r2SCAN run on N substituting for O near the a-SiO2/a-InGaZnO4 interface, 3.0 Å into the amorphous InGaZnO4 from interface 1, at a site bonded to 1 Ga + 1 In + 2 Zn (remark: one site in one model; one charge is only metastable; the glass itself may hold the carrier; includes a wider rearrangement of the stack; not converged with the cell's size; an unsure charge correction; its depth differs with its charge; the same calculation in HSE06 missed its lab check) finished: transition level above valence band of amorphous InGaZnO4 (+4/+3) = 1.64 eV, transition level above valence band of amorphous InGaZnO4 (+3/+2) = 1.57 eV
HISS run on interstitial oxygen near the interface between amorphous Al2O3 and the underlying amorphous InGaZnO4, 0.9 Å into the amorphous Al2O3 from interface 2, bonded to 2 O at charge +2, bonded to 3 Al at charge -2 (remark: one site in one model; the glass itself may hold the carrier; its depth differs with its charge; the same calculation in HSE06 missed its lab check) finished: transition level above valence band of amorphous InGaZnO4 (+2/+1) = 0.53 eV